Computed values

With B3PW91, we obtain for SiGe [P3m1] (+3.6% biaxial strain in the (0001) plane) a calculated direct band gap of 1.048 eV.
Calculations on PbCuTe$_{2}$ [P4/mmm] with DFT (r2SCAN) (remark: doubtful) yield an electronic density of states near the Fermi level (within about 0.2 eV) of 0.597 states/eV per atom and a mean Fermi speed of 5.350 10⁵ m/s.
Calculations on YInN$_{2}$ [R$\bar{3}$m] with GW (G0W0 from PBE) yield a calculated energy band gap of 2.08 eV.
Calculations on LuMnNi$_{4}$In$_{2}$ [R$\bar{3}$m] (-0.8% biaxial strain parallel to (0001)) with DFT-PBE yield a calculated energy band gap of 0.00 eV.
Calculations on NbTiGe$_{2}$ [Cmmm] with PET-OMAD-S (machine-learned potential) yield an arithmetic mean of the Voigt and Reuss shear moduli of 44.53 GPa, a Hill-averaged Young's modulus of 120.4 GPa, a Hill-averaged Poisson ratio of 0.352, a v$_{L}$ (polycrystal) of 5.150 km s⁻¹, a v$_{t}$ (polycrystal) of 2.459 km s⁻¹ and a Debye temperature (elastic) of 325.9 K.
As measured, SiC (4H, P63mc) has a band gap of 3.3 eV (indirect). With HSE06@PBE, we obtain for 19H-SiC [P3m1] a calculated energy band gap of 2.92 eV.
With vdW-DF-C09, we obtain for CdMn$_{3}$Te$_{4}$ [P$\bar{3}$m1] (spins antiparallel between neighbouring (10$\bar{1}$0) planes) (remark: doubtful: it includes the strain energy of another functional's geometry) an energy difference ΔE with respect to the ferromagnetically initialised state of -74.97 meV per Mn atom.
Calculations on BiPSe4 [Cmcm] with DFT (r2SCAN) yield a density ρ of 4.938 g/cm³, an avg. NN distance r$_{NN}$ of 2.292 Å, a lattice parameter along the a axis of 9.167 Å, a b lattice parameter of 8.063 Å, a unit-cell edge length c of 10.11 Å and a Se-site bond distance averaged over the first neighbor shell of 2.212 Å.